Compound; Symmetry; Functional; Remark; Electron effective mass m* [m₀]
Ba3Y2S6; I4/mmm; PBEsol; -; 0.99
Pb2Zn2Se3Te; Pm; LDA; -; 0.21
HgIn2Se2; R-3m; r2SCAN; -; 0.14
K3RbAu2P2; Pm; PBEsol; -; 0.29
Ba4N2HCl; R-3m; optPBE-vdW; -; 0.76
Ag3NO3S; R3c; HLE17; -; 0.57
CuZn2AlS4; I-4; r2SCAN+D4; -; 0.22
GaAlTe2; P-6m2; rVV10; doubtful: the gap is so narrow that the bands may be inverted; 0.45
Cs2CaSe2; Ibam; LDA; -; 0.28
MgAcSnBr; R-3m; rVV10; -; 0.47
Na2LiAs; P6_3/mmc; r2SCAN; -; 0.15
Hf3ZrO8; Pm; r2SCAN+D3(BJ); -; 0.99
CsLiGa2S4; I-4; GAM; -; 0.38
SrCaNI; P-3m1; WC; doubtful; 0.25
Rb3AuCl2; Immm; SG4; doubtful; 0.63
SrMg5As4; P-3m1; r2SCAN; -; 0.40